Calculated properties

orthorhombic Nb$_6$AlGaC$_2$ (space group Amm2)
functional: DFT (r2SCAN)
mean Al–neighbor distance (8 nearest neighbors): 2.734 Å